Calculated properties

monoclinic HfO₂ (space group P2₁/c), carbon-carbon pair (C_O–C_O), charge -1, spin 1/2, on the O site with 4 Hf at a mean 2.20 Å and the O site with 3 Hf at a mean 2.08 Å, about C1 symmetry, nucleus: Hf with 6 O at 2.07 to 2.27 Å and 1 C at 2.35 Å, 3.7 Å from the atom with the most spin by DFT-HSE06 (remark: hardly checked against measurements for such a metal; the orbital term is left out, and may be large; the isotropic part lacks core polarization) => ¹⁷⁷Hf principal hyperfine coupling constant (smallest in magnitude) 16.0 MHz, ¹⁷⁷Hf principal hyperfine coupling constant (middle by magnitude) 17.4 MHz, largest-magnitude principal value of the ¹⁷⁷Hf hyperfine tensor 29.3 MHz
HfZrO4 (space group Pc), Ti on Hf's site, polar orthorhombic phase, Hf and Zr in alternate (001) planes, charge -2, spin 1, about C1 symmetry, nucleus: Hf with 7 O at 2.06 to 2.29 Å, 3.53 Å from the atom with the most spin by DFT-HSE06 (remark: hardly checked against measurements for such a metal; the isotropic part lacks core polarization) => ¹⁷⁷Hf principal hyperfine coupling constant (smallest in magnitude) 2.58 MHz, ¹⁷⁷Hf principal hyperfine coupling constant (middle by magnitude) 2.76 MHz, largest-magnitude principal value of the ¹⁷⁷Hf hyperfine tensor 3.06 MHz